Computed values

ordered FrTlI1.5Br0.5 (Pm) by DFT-r2SCAN -> V/N 50.3 Å^3/atom
ordered ZnGe0.5Si0.5N2 (Pm) by PET-OMAD-S (machine-learned potential) -> lowest Γ-point phonon frequency excluding acoustic modes (imaginary reported as negative) 105.4 cm-1
TiSi (Cmcm) by DFT-r2SCAN -> polycrystalline shear wave velocity 4.769 km s⁻¹, Debye temperature (elastic) 641.6 K
Lu4Sr2BaO9 (R3) by DFT-r2SCAN -> V/N 15.5 Å^3/atom
In2S (Cmcm) by DFT-PBEsol -> lowest Γ-point phonon frequency excluding acoustic modes (imaginary reported as negative) 27.07 cm-1
FeMn2CrTi2 (C2/m) by vdW-DF-cx (remark: doubtful) -> electronic DOS in a window of about ±0.2 eV centered on the Fermi energy 0.945 states/eV per atom, spin polarization P close to the Fermi level 11.83 %, maximum spin magnetic moment on a single atom 1.272 μ_B
Al2PtCu (Cmmm) by vdW-DF (remark: doubtful) -> mean Fermi velocity ⟨v_F⟩ 10.74 10⁵ m/s
ZnNbTi2 (Fm-3m) by DFT-r2SCAN -> mass per unit volume 6.500 g/cm³, ⟨d_NN⟩ 2.762 Å, unit-cell parameter a 6.379 Å, average nearest-neighbor distance at the 8-coordinate Zn site 2.762 Å
ordered WIn0.5Ga0.5O4 (Imm2), under an applied pressure of 4.5 GPa by DFT-HSE06 -> electronic DOS in a window of about ±0.4 eV centered on the Fermi energy 0.295 states/eV per atom
TiBaAs2 (P63/mmc), biaxially strained by +3.6% in the (0001) plane by DFT-r2SCAN -> strain-induced change in total energy 20.04 meV atom⁻¹, average in-plane stress (σ_xx + σ_yy)/2 (tensile > 0) 3.348 GPa
Zn5Mg2S5Te2 (R3m) by DFT-r2SCAN -> lowest Γ-point phonon frequency excluding acoustic modes (imaginary reported as negative) 30.73 cm-1
AgPt2Y (I4/mmm) by DFT-PBEsol -> Debye temperature (elastic) 269.5 K
Ir2Si (P-62m) by DFT-PBEsol -> lowest Γ-point phonon frequency excluding acoustic modes (imaginary reported as negative) -58.71 cm-1
TiN (P-62m) by DFT-r2SCAN -> mass per unit volume 4.910 g/cm³, ⟨d_NN⟩ 2.032 Å, unit-cell parameter a 5.093 Å, c-axis length 2.795 Å, average nearest-neighbor distance at the 5-coordinate N site 2.081 Å [lab value: TiN (Fm-3m): density 5.43 g/cm³ (theoretical (fully dense) value)]
Al3CuRu2 (Cmmm), under an applied pressure of 7.5 GPa by PET-OMAD-S (machine-learned potential) -> V/N 12.5 Å^3/atom
AgAu3 (Cmmm) by MACE-MPA-0 (machine-learned potential) -> E_f -0.04 eV atom⁻¹